First-principles data

| compound | case | method | remark | result |
|---|---|---|---|---|
| silicon (100) surface, 2×1 dimer reconstruction, with one chlorine atom on each dimer atom | reaction HfCl4 → HfCl4 (which only trades Cl with the surface, and is left with no bond to it), lateral cell area 1.18 nm², under 10 Pa of gas | transition-state theory on optB88-vdW//r²SCAN+rVV10 | r2SCAN+rVV10 missed its lab check on sticking probabilities; a product has no bond to the surface, and might desorb | base-10 logarithm of the reverse rate coefficient in s⁻¹ at 250 °C 3.7 |
| indium zinc oxide (amorphous, 1 In per 1 Zn) | O atom (bonded to 4 In; 3.38 Å from the defect) at an O vacancy holding two H (charge +2; as one H on metal and a hydroxyl; the missing O was bonded to 3 In and 1 Zn; nearest metals Zn at 1.9 Å, In at 2.2 Å, In at 2.2 Å, In at 2.7 Å and Zn at 3.3 Å) | r2SCAN | such values missed their lab check; a learned potential made the glass; the structure isn't a minimum in HSE06 | oxygen-17 quadrupolar coupling C_Q -0.82 MHz; EFG asymmetry parameter η 0.49 |